Computed values

V_O in low-density a-InGaZnO₄ (5.24 g/cm³), 168-atom sample no. 2
functional: DD-PBE0 + transition-state theory with r2SCAN prefactors
remark: a learned potential made the glass; not checked against measurements
E_a of defect diffusion in charge state +2, 100–400 °C: 1.52 eV
base-10 logarithm of the diffusivity prefactor D_0 in cm²/s in the +2 charge state, 100–400 °C: -2.2

V_O defect in amorphous In-Ga-Zn oxide, In/Ga/Zn = 4/1/1, mean over samples
functional: HSE06 (relaxed in HSE06) + transition-state theory with r2SCAN prefactors
remark: a learned potential made the glass; not checked against measurements
E_a of defect diffusion in charge state +2, 100–400 °C: 1.33 eV

H_i defect in amorphous In-Ga-Zn oxide, cation ratio In:Ga:Zn = 1:1:4, 156-atom sample no. 1
functional: HSE06 (relaxed in HSE06) + transition-state theory with r2SCAN prefactors
remark: a learned potential made the glass; the activation energy is too high, to judge by measurements
E_a of defect diffusion in charge state +1, 100–400 °C: 1.09 eV
base-10 logarithm of the diffusivity prefactor D_0 in cm²/s in the +1 charge state, 100–400 °C: -1.2

interstitial H in amorphous In-Ga oxide (In:Ga = 1:5), mean over samples
functional: HSE06 (relaxed in HSE06) + transition-state theory with r2SCAN prefactors
remark: a learned potential made the glass; the activation energy is too high, to judge by measurements
E_a of defect diffusion in charge state +1, 100–400 °C: 1.37 eV

interstitial hydrogen in amorphous indium zinc oxide (In:Zn = 1:2), 156-atom sample no. 3
functional: HSE06 + transition-state theory with r2SCAN prefactors
remark: a learned potential made the glass; the activation energy is too high, to judge by measurements
E_a of defect diffusion in charge state +1, 100–400 °C: 1.47 eV
base-10 logarithm of the diffusivity prefactor D_0 in cm²/s in the +1 charge state, 100–400 °C: -0.3

V_O defect in amorphous In-Ga-Zn oxide, In/Ga/Zn = 3/1/1, 168-atom sample no. 4
functional: HSE06 + transition-state theory with r2SCAN prefactors
remark: a learned potential made the glass; not checked against measurements; the highest saddle's energy is only estimated
E_a of defect diffusion in charge state +2, 100–400 °C: 1.20 eV
base-10 logarithm of the diffusivity prefactor D_0 in cm²/s in the +2 charge state, 100–400 °C: -1.7

an O vacancy in amorphous In-Zn oxide (In:Zn = 5:1), 174-atom sample no. 6
functional: HISS + transition-state theory with r2SCAN prefactors
remark: a learned potential made the glass; not checked against measurements; the highest saddle's energy is only estimated
E_a of defect diffusion in charge state +2, 100–400 °C: 1.40 eV
base-10 logarithm of the diffusivity prefactor D_0 in cm²/s in the +2 charge state, 100–400 °C: -1.1

V_O defect in amorphous In-Ga-Zn oxide, In/Ga/Zn = 2/1/2, 161-atom sample no. 4
functional: r2SCAN + transition-state theory
remark: a learned potential made the glass; not checked against measurements; corrected for the glass's own relaxation
E_a of defect diffusion in charge state +2, 100–400 °C: 1.40 eV
base-10 logarithm of the diffusivity prefactor D_0 in cm²/s in the +2 charge state, 100–400 °C: -1.4

interstitial hydrogen in amorphous gallium zinc oxide (Ga:Zn = 1:1), 162-atom sample no. 5
functional: r2SCAN + transition-state theory
remark: a learned potential made the glass; the activation energy is too high, to judge by measurements
E_a of defect diffusion in charge state +1, 100–400 °C: 0.96 eV
base-10 logarithm of the diffusivity prefactor D_0 in cm²/s in the +1 charge state, 100–400 °C: -2.1

an O vacancy in amorphous In2O3, mean over samples
functional: r2SCAN + transition-state theory
remark: a learned potential made the glass; not checked against measurements
E_a of defect diffusion in charge state +2, 100–400 °C: 1.09 eV

V_O in a-In-Zn-O (In:Zn = 2:1), 168-atom sample no. 5
functional: HSE06 + transition-state theory with r2SCAN prefactors
remark: a learned potential made the glass; not checked against measurements; corrected for the glass's own relaxation
E_a of defect diffusion in charge state +2, 100–400 °C: 1.07 eV
base-10 logarithm of the diffusivity prefactor D_0 in cm²/s in the +2 charge state, 100–400 °C: -0.3

H_i defect in amorphous In-Ga-Zn oxide, cation ratio In:Ga:Zn = 10:1:1, 177-atom sample no. 1
functional: r2SCAN + transition-state theory
remark: a learned potential made the glass; the activation energy is too high, to judge by measurements
E_a of defect diffusion in charge state +1, 100–400 °C: 1.61 eV
base-10 logarithm of the diffusivity prefactor D_0 in cm²/s in the +1 charge state, 100–400 °C: -0.6

H_i defect in amorphous In-Ga-Zn oxide, cation ratio In:Ga:Zn = 3:2:1, 174-atom sample no. 4
functional: HISS + transition-state theory with r2SCAN prefactors
remark: a learned potential made the glass; the activation energy is too high, to judge by measurements
E_a of defect diffusion in charge state +1, 100–400 °C: 1.47 eV
base-10 logarithm of the diffusivity prefactor D_0 in cm²/s in the +1 charge state, 100–400 °C: -0.7

H_i defect in amorphous In-Ga-Zn oxide, cation ratio In:Ga:Zn = 5:1:3, mean over samples
functional: HSE06 (relaxed in HSE06) + transition-state theory with r2SCAN prefactors
remark: a learned potential made the glass; the activation energy is too high, to judge by measurements
E_a of defect diffusion in charge state +1, 100–400 °C: 1.37 eV

V_O defect in amorphous In-Ga-Zn oxide, In/Ga/Zn = 5/1/6, 162-atom sample no. 3
functional: DD-PBE0 + transition-state theory with r2SCAN prefactors
remark: a learned potential made the glass; not checked against measurements; the highest saddle's energy is only estimated; corrected for the glass's own relaxation
E_a of defect diffusion in charge state +2, 100–400 °C: 1.45 eV
base-10 logarithm of the diffusivity prefactor D_0 in cm²/s in the +2 charge state, 100–400 °C: -2.8

interstitial hydrogen in amorphous indium tungsten oxide (In:W = 14:1), 156-atom sample no. 1
functional: HSE06 + transition-state theory with r2SCAN prefactors
remark: a learned potential made the glass; the activation energy is too high, to judge by measurements
E_a of defect diffusion in charge state +1, 100–400 °C: 1.27 eV
base-10 logarithm of the diffusivity prefactor D_0 in cm²/s in the +1 charge state, 100–400 °C: -1.9

V_O defect in amorphous In-Ga-Zn oxide, In/Ga/Zn = 4/2/3, 168-atom sample no. 2
functional: HSE06 (relaxed in HSE06) + transition-state theory with r2SCAN prefactors
remark: a learned potential made the glass; not checked against measurements
E_a of defect diffusion in charge state +2, 100–400 °C: 1.18 eV
base-10 logarithm of the diffusivity prefactor D_0 in cm²/s in the +2 charge state, 100–400 °C: -1.0

interstitial H in amorphous In-Ga-Zn oxide (In:Ga:Zn = 2:1:1), mean over samples
functional: r2SCAN + transition-state theory
remark: a learned potential made the glass; the activation energy is too high, to judge by measurements
E_a of defect diffusion in charge state +1, 100–400 °C: 1.24 eV

V_O defect in amorphous In-Ga-Zn oxide, In/Ga/Zn = 2/3/1, 174-atom sample no. 7
functional: DD-PBE0 + transition-state theory with r2SCAN prefactors
remark: a learned potential made the glass; not checked against measurements; a lower path may be missing
E_a of defect diffusion in charge state +2, 100–400 °C: 1.77 eV
base-10 logarithm of the diffusivity prefactor D_0 in cm²/s in the +2 charge state, 100–400 °C: -0.7

V_O defect in amorphous In-Ga-Zn oxide, In/Ga/Zn = 3/1/2, 168-atom sample no. 5
functional: DD-PBE0 + transition-state theory with r2SCAN prefactors
remark: a learned potential made the glass; not checked against measurements; the highest saddle's energy is only estimated
E_a of defect diffusion in charge state +2, 100–400 °C: 1.02 eV
base-10 logarithm of the diffusivity prefactor D_0 in cm²/s in the +2 charge state, 100–400 °C: -1.5

H interstitial in amorphous Ga₂O₃, 180-atom sample no. 6
functional: HISS + transition-state theory with r2SCAN prefactors
remark: a learned potential made the glass; the activation energy is too high, to judge by measurements; the highest saddle's energy is only estimated
E_a of defect diffusion in charge state +1, 100–400 °C: 1.68 eV
base-10 logarithm of the diffusivity prefactor D_0 in cm²/s in the +1 charge state, 100–400 °C: -2.0

interstitial hydrogen in amorphous gallium zinc oxide (Ga:Zn = 5:1), 174-atom sample no. 6
functional: HSE06 + transition-state theory with r2SCAN prefactors
remark: a learned potential made the glass; the activation energy is too high, to judge by measurements
E_a of defect diffusion in charge state +1, 100–400 °C: 1.87 eV
base-10 logarithm of the diffusivity prefactor D_0 in cm²/s in the +1 charge state, 100–400 °C: -0.1

interstitial H in amorphous In-Ga oxide (In:Ga = 2:1), 180-atom sample no. 7
functional: HSE06 (relaxed in HSE06) + transition-state theory with r2SCAN prefactors
remark: a learned potential made the glass; the activation energy is too high, to judge by measurements
E_a of defect diffusion in charge state +1, 100–400 °C: 1.39 eV
base-10 logarithm of the diffusivity prefactor D_0 in cm²/s in the +1 charge state, 100–400 °C: -1.1

H_i defect in amorphous In-Ga-Zn oxide, cation ratio In:Ga:Zn = 1:1:2, 162-atom sample no. 3
functional: HISS + transition-state theory with r2SCAN prefactors
remark: a learned potential made the glass; the activation energy is too high, to judge by measurements; the highest saddle's energy is only estimated
E_a of defect diffusion in charge state +1, 100–400 °C: 1.12 eV
base-10 logarithm of the diffusivity prefactor D_0 in cm²/s in the +1 charge state, 100–400 °C: -1.6

interstitial hydrogen in amorphous indium zinc oxide (In:Zn = 1:5), 150-atom sample no. 3
functional: r2SCAN + transition-state theory
remark: a learned potential made the glass; the activation energy is too high, to judge by measurements
E_a of defect diffusion in charge state +1, 100–400 °C: 1.11 eV
base-10 logarithm of the diffusivity prefactor D_0 in cm²/s in the +1 charge state, 100–400 °C: -1.4

interstitial H in amorphous In-Zn oxide (In:Zn = 1:3), 153-atom sample no. 7
functional: HISS + transition-state theory with r2SCAN prefactors
remark: a learned potential made the glass; the activation energy is too high, to judge by measurements
E_a of defect diffusion in charge state +1, 100–400 °C: 1.46 eV
base-10 logarithm of the diffusivity prefactor D_0 in cm²/s in the +1 charge state, 100–400 °C: 0.1

interstitial H in amorphous In-Ga-Zn oxide (In:Ga:Zn = 2:2:1), mean over samples
functional: HSE06 (relaxed in HSE06) + transition-state theory with r2SCAN prefactors
remark: a learned potential made the glass; the activation energy is too high, to judge by measurements
E_a of defect diffusion in charge state +1, 100–400 °C: 1.26 eV

interstitial hydrogen in amorphous indium gallium oxide (In:Ga = 3:1), 180-atom sample no. 7
functional: HSE06 + transition-state theory with r2SCAN prefactors
remark: a learned potential made the glass; the activation energy is too high, to judge by measurements
E_a of defect diffusion in charge state +1, 100–400 °C: 1.19 eV
base-10 logarithm of the diffusivity prefactor D_0 in cm²/s in the +1 charge state, 100–400 °C: -1.0

V_O in a-In-Ga-O (In:Ga = 1:2), 180-atom sample no. 8
functional: DD-PBE0 + transition-state theory with r2SCAN prefactors
remark: a learned potential made the glass; not checked against measurements; corrected for the glass's own relaxation; a lower path may be missing
E_a of defect diffusion in charge state +2, 100–400 °C: 2.08 eV
base-10 logarithm of the diffusivity prefactor D_0 in cm²/s in the +2 charge state, 100–400 °C: -0.3

interstitial hydrogen in amorphous indium gallium oxide (In:Ga = 1:1), 180-atom sample no. 5
functional: HSE06 + transition-state theory with r2SCAN prefactors
remark: a learned potential made the glass; the activation energy is too high, to judge by measurements
E_a of defect diffusion in charge state +1, 100–400 °C: 1.36 eV
base-10 logarithm of the diffusivity prefactor D_0 in cm²/s in the +1 charge state, 100–400 °C: -0.6

H_i defect in amorphous In-Ga-Zn oxide, cation ratio In:Ga:Zn = 1:2:1, 171-atom sample no. 7
functional: DD-PBE0 + transition-state theory with r2SCAN prefactors
remark: a learned potential made the glass; the activation energy is too high, to judge by measurements
E_a of defect diffusion in charge state +1, 100–400 °C: 1.11 eV
base-10 logarithm of the diffusivity prefactor D_0 in cm²/s in the +1 charge state, 100–400 °C: -1.7

H_i defect in amorphous In-Ga-Zn oxide, cation ratio In:Ga:Zn = 2:1:3, 162-atom sample no. 3
functional: r2SCAN + transition-state theory
remark: a learned potential made the glass; the activation energy is too high, to judge by measurements
E_a of defect diffusion in charge state +1, 100–400 °C: 1.09 eV
base-10 logarithm of the diffusivity prefactor D_0 in cm²/s in the +1 charge state, 100–400 °C: -1.1